Calculated properties

crystal & space group & system & functional & remark & result \\
\hline
trigonal TaVN$_2$ & P3m1, trigonal & - & r2SCAN & - & density of states within about 0.4 eV of the Fermi level 0.537 states/eV per atom \\
rock-salt manganese monosulfide & - & external pressure of 12 GPa & HSEsol & not the ground state & calculated band gap 0.00 eV \\